With DFT (r2SCAN), we obtain for Ni8 W1 (I4/mmm, No. 139) an electronic density of states near the Fermi level (within about 0.2 eV) of 1.177 states/eV per atom, a Hill shear modulus of 98.19 GPa, a Hill Young's modulus E_H of 259.8 GPa, an elastic stiffness coefficient c11 of 409.3 GPa, an elastic stiffness coefficient c12 of 115.1 GPa and an elastic stiffness coefficient c13 of 208.0 GPa. Calculations on Co1 Mn1 Ni1 Pt6 (Fmm2, No. 42) with hybrid DFT (HSE06) yield an electronic density of states near the Fermi level (within about 0.2 eV) of 0.334 states/eV per atom, a spin polarisation near the Fermi level of -6.52 % and a maximum atom-resolved spin moment of 4.141 μ_B.